DFT results

- Pd-Al compound PdAl6 (space group Cmcm, No. 63): r2SCAN magnetic moment 0.0 μB/atom
- nickel iridium silicide (NiIr3Si2) (space group P-4m2, No. 115): r2SCAN magnetic moment 0.0 μB/atom